When a single Ir adatom on Cu(110) is calculated with r2SCAN+rVV10 (remark: the adatom is metastable, as it's lower once it enters or rearranges the surface), the distance to the nearest Cu atom (at its lowest site) is 2.41 Å, the height above the clean surface's outermost atom (at its lowest site) is 1.15 Å, the Bader charge (at its lowest site) is -0.56 e and the magnitude of its Hirshfeld spin moment (at its lowest site) is 0.00 μB.
When a Rh monomer on a pseudomorphic Cu monolayer supported on Rh(111) is calculated with PBEsol (remark: the added element's arrangement is assumed), the distance to the nearest Cu atom (at the easiest hop's saddle) is 2.34 Å, the height above the clean surface's outermost atom (at the easiest hop's saddle) is 1.57 Å, the Bader charge (at the easiest hop's saddle) is -0.21 e and the magnitude of its Hirshfeld spin moment (at the easiest hop's saddle) is 0.53 μB.